Computed values

With rev-vdW-DF2, we obtain for Mo(PF$_{3}$)$_{4}$* → Mo(PF$_{3}$)$_{3}$* + PF$_{3}$* on hex. MoSi$_{2}$(10$\bar{1}$1) (Si-term.) a r(Mo···P) of the scissile bond in the transition structure of 2.97 Å, an abs(ν$_{imag}$) at the TS, rigid slab of 44 cm⁻¹, a transition-state net Bader charge of the adsorbate of -0.20 e and a ZPE correction to E$_{a}$,fwd of -0.04 eV.